DFT results

r2SCAN predicts that a dilute Cu solute in FeB-type HfSi (Pnma) (remark: it replaces Si) has a heat of solution at saturation of 0.17 eV and a change of volume of 1.0 Å³ per solute atom.

r2SCAN predicts that a dilute P dopant in rock-salt vanadium nitride (Fm-3m) (remark: it replaces V) has a heat of solution at saturation of 2.47 eV and a change of volume of -1.6 Å³ per solute atom.

r2SCAN predicts that a dilute Si solute in rock-salt TaC (Fm-3m) (remark: it replaces Ta) has a heat of solution at saturation of 2.56 eV and a change of volume of -4.1 Å³ per solute atom.

r2SCAN predicts that a dilute Sr dopant in cubic Ti3NbN4 (Pm-3m) (remark: it replaces Ti) has a heat of solution at saturation of 2.81 eV and a change of volume of 11.8 Å³ per solute atom.